Simulation summary

formula  space group  theory  result
Hf6TaSn  Pm-3  DFT (r2SCAN)  plasma frequency 3.25 eV; rms electron group velocity at E$_F$ 2.78 ×10⁵ m/s; resistivity–mean free path product (ρλ) 13.9 ×10⁻¹⁶ Ω m²
Ta4Ga2C  Pbam  DFT (r2SCAN)  plasma frequency 3.52 eV; rms electron group velocity at E$_F$ 4.52 ×10⁵ m/s; resistivity–mean free path product (ρλ) 18.7 ×10⁻¹⁶ Ω m²; smallest principal plasma frequency 2.07 eV; maximum plasma energy ħω_p 5.27 eV; resistivity–mean free path product along the best axis 8.47 ×10⁻¹⁶ Ω m²
tetragonal VW$_2$Ru$_9$  P4/mmm, No. 123  DFT (r2SCAN)  plasma frequency 7.05 eV; rms electron group velocity at E$_F$ 5.45 ×10⁵ m/s; resistivity–mean free path product (ρλ) 5.98 ×10⁻¹⁶ Ω m²; smallest principal plasma frequency 6.56 eV; maximum plasma energy ħω_p 7.28 eV; resistivity–mean free path product along the best axis 5.53 ×10⁻¹⁶ Ω m²
WMo5Rh6  Cmmm  DFT (r2SCAN)  plasma frequency 6.88 eV; rms electron group velocity at E$_F$ 7.32 ×10⁵ m/s; resistivity–mean free path product (ρλ) 8.03 ×10⁻¹⁶ Ω m²; smallest principal plasma frequency 6.71 eV; maximum plasma energy ħω_p 7.18 eV; resistivity–mean free path product along the best axis 7.46 ×10⁻¹⁶ Ω m²
Hf3AuN  Cmcm  DFT (r2SCAN)  plasma frequency 3.46 eV; rms electron group velocity at E$_F$ 3.76 ×10⁵ m/s; resistivity–mean free path product (ρλ) 16.6 ×10⁻¹⁶ Ω m²; smallest principal plasma frequency 2.75 eV; maximum plasma energy ħω_p 4.31 eV; resistivity–mean free path product along the best axis 11.9 ×10⁻¹⁶ Ω m²
monoclinic Cu$_2$AsS$_3$  Cc, No. 9  DFT (r2SCAN)  plasma frequency 1.87 eV; rms electron group velocity at E$_F$ 1.96 ×10⁵ m/s; resistivity–mean free path product (ρλ) 29.7 ×10⁻¹⁶ Ω m²; smallest principal plasma frequency 1.73 eV; maximum plasma energy ħω_p 2.06 eV; resistivity–mean free path product along the best axis 25.6 ×10⁻¹⁶ Ω m²
VMnIr6  P4/mmm  DFT (r2SCAN)  plasma frequency 5.10 eV; rms electron group velocity at E$_F$ 4.22 ×10⁵ m/s; resistivity–mean free path product (ρλ) 9.04 ×10⁻¹⁶ Ω m²; smallest principal plasma frequency 4.70 eV; maximum plasma energy ħω_p 5.28 eV; resistivity–mean free path product along the best axis 8.44 ×10⁻¹⁶ Ω m²
monoclinic Ti$_2$CoPt  P2/m, No. 10  DFT (r2SCAN)  plasma frequency 2.83 eV; rms electron group velocity at E$_F$ 2.71 ×10⁵ m/s; resistivity–mean free path product (ρλ) 18.6 ×10⁻¹⁶ Ω m²; smallest principal plasma frequency 1.86 eV; maximum plasma energy ħω_p 3.80 eV; resistivity–mean free path product along the best axis 11.4 ×10⁻¹⁶ Ω m²
tetragonal La$_2$Au$_4$ZnGa$_3$  P-4m2, No. 115  DFT (r2SCAN)  plasma frequency 4.26 eV; rms electron group velocity at E$_F$ 5.18 ×10⁵ m/s; resistivity–mean free path product (ρλ) 15.1 ×10⁻¹⁶ Ω m²; smallest principal plasma frequency 2.93 eV; maximum plasma energy ħω_p 4.79 eV; resistivity–mean free path product along the best axis 11.9 ×10⁻¹⁶ Ω m²
Y6RhAl2  P-62m  DFT (r2SCAN)  plasma frequency 2.52 eV; rms electron group velocity at E$_F$ 2.62 ×10⁵ m/s; resistivity–mean free path product (ρλ) 23.8 ×10⁻¹⁶ Ω m²; smallest principal plasma frequency 1.53 eV; maximum plasma energy ħω_p 3.78 eV; resistivity–mean free path product along the best axis 12.0 ×10⁻¹⁶ Ω m²
tetragonal NiAgAl$_2$  P4/mmm, No. 123  DFT (r2SCAN)  plasma frequency 7.18 eV; rms electron group velocity at E$_F$ 10.9 ×10⁵ m/s; resistivity–mean free path product (ρλ) 10.6 ×10⁻¹⁶ Ω m²; smallest principal plasma frequency 7.03 eV; maximum plasma energy ħω_p 7.47 eV; resistivity–mean free path product along the best axis 10.5 ×10⁻¹⁶ Ω m²
hexagonal GdAuSn  P6$_3$mc, No. 186  DFT (r2SCAN)  plasma frequency 1.48 eV; rms electron group velocity at E$_F$ 4.02 ×10⁵ m/s; resistivity–mean free path product (ρλ) 124 ×10⁻¹⁶ Ω m²; smallest principal plasma frequency 1.09 eV; maximum plasma energy ħω_p 1.63 eV; resistivity–mean free path product along the best axis 118 ×10⁻¹⁶ Ω m²
tetragonal La$_5$PS$_4$  I4/mmm, No. 139  r2SCAN+rVV10  plasma frequency 4.84 eV; rms electron group velocity at E$_F$ 7.08 ×10⁵ m/s; resistivity–mean free path product (ρλ) 15.4 ×10⁻¹⁶ Ω m²; smallest principal plasma frequency 4.41 eV; maximum plasma energy ħω_p 5.04 eV; resistivity–mean free path product along the best axis 14.1 ×10⁻¹⁶ Ω m²
tetragonal RhPdPt$_2$  P4/mmm, No. 123  DFT (r2SCAN)  plasma frequency 7.40 eV; rms electron group velocity at E$_F$ 4.78 ×10⁵ m/s; resistivity–mean free path product (ρλ) 4.89 ×10⁻¹⁶ Ω m²; smallest principal plasma frequency 7.28 eV; maximum plasma energy ħω_p 7.47 eV; resistivity–mean free path product along the best axis 4.83 ×10⁻¹⁶ Ω m²
cubic ZrIrCu$_4$  F-43m, No. 216  DFT (r2SCAN)  plasma frequency 3.50 eV; rms electron group velocity at E$_F$ 2.72 ×10⁵ m/s; resistivity–mean free path product (ρλ) 11.7 ×10⁻¹⁶ Ω m²
NdNi4Si  Cmmm  DFT (r2SCAN)  plasma frequency 4.26 eV; rms electron group velocity at E$_F$ 3.89 ×10⁵ m/s; resistivity–mean free path product (ρλ) 11.4 ×10⁻¹⁶ Ω m²; smallest principal plasma frequency 3.68 eV; maximum plasma energy ħω_p 4.84 eV; resistivity–mean free path product along the best axis 9.78 ×10⁻¹⁶ Ω m²
CaAg2  Fd-3m  DFT (r2SCAN)  plasma frequency 5.24 eV; rms electron group velocity at E$_F$ 6.59 ×10⁵ m/s; resistivity–mean free path product (ρλ) 12.9 ×10⁻¹⁶ Ω m²
rhombohedral La$_3$Rh$_7$Zn$_2$  R-3m, No. 166  DFT (r2SCAN)  plasma frequency 1.99 eV; rms electron group velocity at E$_F$ 2.46 ×10⁵ m/s; resistivity–mean free path product (ρλ) 34.1 ×10⁻¹⁶ Ω m²; smallest principal plasma frequency 1.20 eV; maximum plasma energy ħω_p 2.29 eV; resistivity–mean free path product along the best axis 26.1 ×10⁻¹⁶ Ω m²
tetragonal RhZn$_2$In  I4/mmm, No. 139  DFT (r2SCAN)  plasma frequency 5.36 eV; rms electron group velocity at E$_F$ 8.00 ×10⁵ m/s; resistivity–mean free path product (ρλ) 13.9 ×10⁻¹⁶ Ω m²; smallest principal plasma frequency 4.08 eV; maximum plasma energy ħω_p 5.89 eV; resistivity–mean free path product along the best axis 11.6 ×10⁻¹⁶ Ω m²
orthorhombic Sc$_3$Pd$_4$Al$_4$  Immm, No. 71  DFT (r2SCAN)  plasma frequency 3.85 eV; rms electron group velocity at E$_F$ 3.69 ×10⁵ m/s; resistivity–mean free path product (ρλ) 14.0 ×10⁻¹⁶ Ω m²; smallest principal plasma frequency 3.14 eV; maximum plasma energy ħω_p 4.88 eV; resistivity–mean free path product along the best axis 8.85 ×10⁻¹⁶ Ω m²
Mg6NiSn  P42cm  DFT (r2SCAN)  plasma frequency 2.58 eV; rms electron group velocity at E$_F$ 4.62 ×10⁵ m/s; resistivity–mean free path product (ρλ) 37.0 ×10⁻¹⁶ Ω m²; smallest principal plasma frequency 2.53 eV; maximum plasma energy ħω_p 2.60 eV; resistivity–mean free path product along the best axis 36.7 ×10⁻¹⁶ Ω m²
Hf4AuC2As  P-6m2  DFT (r2SCAN)  plasma frequency 3.53 eV; rms electron group velocity at E$_F$ 4.30 ×10⁵ m/s; resistivity–mean free path product (ρλ) 18.4 ×10⁻¹⁶ Ω m²; smallest principal plasma frequency 1.21 eV; maximum plasma energy ħω_p 4.24 eV; resistivity–mean free path product along the best axis 12.9 ×10⁻¹⁶ Ω m²
tetragonal Cr$_3$CoRh$_4$  I4/mmm, No. 139  DFT (r2SCAN)  plasma frequency 4.06 eV; rms electron group velocity at E$_F$ 3.19 ×10⁵ m/s; resistivity–mean free path product (ρλ) 10.4 ×10⁻¹⁶ Ω m²; smallest principal plasma frequency 2.63 eV; maximum plasma energy ħω_p 4.61 eV; resistivity–mean free path product along the best axis 8.24 ×10⁻¹⁶ Ω m²
Zr3Rh2Ag  P4/mmm  DFT (r2SCAN)  plasma frequency 4.89 eV; rms electron group velocity at E$_F$ 4.39 ×10⁵ m/s; resistivity–mean free path product (ρλ) 9.60 ×10⁻¹⁶ Ω m²; smallest principal plasma frequency 2.92 eV; maximum plasma energy ħω_p 5.62 eV; resistivity–mean free path product along the best axis 7.33 ×10⁻¹⁶ Ω m²